DFT results

We ran v2-sregTM on tetragonal Fe2Pt3Ni (P4/mmm, No. 123) and found that its calculated band gap is 0.00 eV. We ran DFT (PBEsol) on orthorhombic Ta2AsP (Pmm2, No. 25) (periodic 4/4 multilayer) and found that its calculated band gap is 0.00 eV. We ran r2SCAN meta-GGA on triclinic CoPdPt6Si2Ge2 (P1, No. 1) (periodic 2/2 multilayer) and found that its calculated band gap is 0.00 eV. When triclinic InAl2GaP2Sb2 (P1, No. 1) is calculated with MN15, the calculated band gap is 2.82 eV.